alpha-Al2O3 (R-3c, No. 167), vacancy–N defect pair (Va_Al–N_O), charge -1, spin 1/2, about C1 symmetry, nucleus: Al with 5 O at 1.76 to 2.10 Å and 1 N at 2.01 Å, 2.01 Å from the atom with the most spin / PBEsol on HSE06 geometries (remark: the isotropic part lacks core polarization) / ²⁷Al isotropic hyperfine coupling constant: -19.5 MHz / b(²⁷Al) = (A∥ − A_iso)/2: 0.78 MHz
wurtzite AlN (P63mc), Ge on N's site, charge +2, spin 3/2, about C3v symmetry, nucleus: Al with 4 N at 1.86 to 1.90 Å, 4.9 Å from the atom with the most spin, mean of 6 alike / hybrid DFT (HSE06) (remark: the isotropic part lacks core polarization) / ²⁷Al isotropic hyperfine coupling constant: 2.54 MHz / b(²⁷Al) = (A∥ − A_iso)/2: 0.59 MHz